Within r2SCAN+rVV10, SrHfO3 in the perovskite structure with 1 Ta and 1 N substituting for Hf and O, respectively, per 8 f.u. (lowest-energy configuration found, zero stress, space group P1) (remark: not checked against measurements) is found to have a proportion of the conduction band edge derived from oxygen states of 0.07 and a proportion of the conduction band edge derived from strontium states of 0.06.